At the rev-vdW-DF2 level, oxygen interstitial in the subsurface region of IrSi(011) (Si-terminated) (axes b < a < c, 1.3 O atoms/nm², most stable site 2.15 to 4.3 Å deep) (remark: a whole plane shifted sideways, so it may depend on the slab's size) shows a frequency ν of the softest of the three localized O modes with the host held fixed of 226 cm⁻¹, an O local vibrational mode (LVM) frequency, middle of three, host frozen of 323 cm⁻¹ and a highest of three vibrational eigenfrequencies with only the O atom free to move of 686 cm⁻¹.

At the LAK on r²SCAN geometries level, an O atom (bonded to 1 In, 1 Ga and 1 Zn; 2.83 Å from the defect) at an O vacancy holding one H (charge -1; as H on metal; the missing O was bonded to 1 Ga and 2 Zn; nearest metals Ga at 1.8 Å, Zn at 2.0 Å, Zn at 2.7 Å, Ga at 3.0 Å and Ga at 3.3 Å) in amorphous InGaZnO₄ quenched at 3 K/ps (remark: such values missed their lab check; a learned potential made the glass; metals trap two of the electrons, and in HSE06 such forms are almost never as stable as charge +1; includes a lasting rearrangement of the glass) shows a ¹⁷O quadrupole coupling C_Q (eQV_zz/h) of 4.23 MHz.

At the r²SCAN level, 4H-SiC (P63mc) with a substitutional Sb concentration of 1.0×10²¹/cm³ (2.08% of C lattice sites) (neutral impurity under periodic boundary conditions, hexagonal-layer site surrounded by 4 Si, site-symmetry group 3m, cell held at the undoped r2SCAN lattice, without spin-orbit coupling) (remark: the same calculation in HSE06 missed its lab check; another form is close in energy, and other methods may prefer it) shows an optical effective mass of the undoped host in the rigid-band approximation at the same electron concentration of 0.430 m_e and an unscreened plasma energy of the undoped host in the rigid-band approximation at the same electron concentration of 1.80 eV.

At the PBE0-D3(BJ)/SMD//B3LYP-D4 level, Si–N bond cleavage in Si(NH₂)F₂-N(SiH₃)₂ (silicon nitride cluster model) via acid hydrolysis with aqueous H₃O⁺ (microsolvated by 3 extra waters, 1 mol/L etchant, associative route) (remark: this method missed its lab check) shows a G_rel of the 4th TS (Si–N bond-breaking step, 25 °C, separated reactants as reference) of 19.6 kJ/mol and a Gibbs free energy of the product complex relative to the separated reactants at 25 °C of -48.7 kJ/mol.

According to r²SCAN+rVV10, the etch step (*Si)SiF3 + H2O(g) → *SiH + SiF3(OH)(g) (H2O breaking the last Si-Si back bond; once the site has reacted with 2 HF) on Si(111) with one H on each top Si atom (cell area 1.15 nm²) has a length of the newly formed Si-H bond in the product of 1.47 Å.

At the r²SCAN ΔSCF level, an O atom (neighbours Ga at 1.82 Å (which has 3 O), Zn at 1.97 Å (4 O), In at 2.26 Å (6 O); 1.74 Å from the defect) at an O vacancy (charge 0; the missing O was bonded to 1 In, 1 Ga and 1 Zn; nearest metals Ga at 1.4 Å, Zn at 2.0 Å, In at 2.0 Å, In at 3.3 Å and Zn at 3.4 Å) in amorphous oxide with a metal composition of In:Ga:Zn = 2:3:1 (remark: not checked against measurements; a learned potential made the glass) shows a ΔEB(O 1s) with respect to the pristine-film O average of -0.63 eV.

According to HSE, C on Si's site next to Ge on Si's site in alpha-quartz SiO2 in P3221 (charge +1, spin 1/2, about C1 symmetry, nucleus: O with 1 Si at 1.66 Å, with the most spin) has a principal component of A(¹⁷O) with the smallest absolute value of 95.1 MHz, a ¹⁷O HFC principal value Aii (second largest in magnitude) of 96.8 MHz, a largest-magnitude principal value of the ¹⁷O hyperfine tensor of -308 MHz and a core contribution to the ¹⁷O Fermi contact term of 112 MHz.

According to r²SCAN+rVV10, the reaction O-H* + HfCpCl3 → O-HfCl3* + CpH (HfCpCl3 = trichloro(cyclopentadienyl)hafnium) on TiN(111), with a full layer of O in the places of the next N, and H on one O in three (0.93 nm² cell) has a length of the new Hf-O bond in the product of 2.18 Å.

At the DD-r²SCAN level, Cr substituting for Zr in monoclinic zirconium(IV) oxide in #14 (total magnetization (μB): 1 for q = +1, 2 for q = 0) (remark: such values missed their lab check) shows a Franck–Condon shift dFC in charge state +1, from the geometry of charge state 0 of 1.09 eV, a Huang–Rhys factor on the q = +1 potential energy surface, starting from the q = 0 structure of 27, a ħΩ (charge +1, +1/0 configuration coordinate) of 35 meV, a Franck–Condon shift dFC in charge state 0, from the geometry of charge state +1 of 1.31 eV, a Huang–Rhys factor on the q = 0 potential energy surface, starting from the q = +1 structure of 35 and a ħΩ (charge 0, +1/0 configuration coordinate) of 33 meV.

According to r²SCAN, a random zinc-blende Ga0.75Al0.25Sb alloy has a ⟨q_Bader(Ga)⟩ of 0.39 e, a ⟨q_Bader(Al)⟩ of 1.82 e and a ⟨q_Bader(Sb)⟩ of -0.75 e.

At the rev-vdW-DF2 level, the GaCl₃/CoSi₂(111) adsorption system, bare substrate with Si-Co-Si trilayer termination (not dissociated, surface concentration 0.91E14 cm-2) (remark: partly dissociated, with a bond stretched by over 18%; at best metastable, as a reacted form is lower in r2SCAN+rVV10) shows a shortest Ga_ads–Co_surf bond distance of 2.31 Å.

At the optB88-vdW//r²SCAN+rVV10 level, the reaction CHO2* + H* → H2 + CO2* at a full inhibitor layer of HCOOH (bound by HCOOH + NH2* → CHO2* + NH3; 4.3 per nm²) on amorphous Si₃N₄, surface groups: 4.3 NH₂/nm² + 4.3 NH/nm² (supercell area of 1.16 nm²) (remark: r2SCAN+rVV10 missed its lab check on layers' densities and losses; its edge-sharing tetrahedra may be unusually reactive; one patch of a glass that a learned potential made; the gaseous product is hardly bound there; the slab has a lower form) shows a reaction energy to the adsorbed products of 2.93 eV.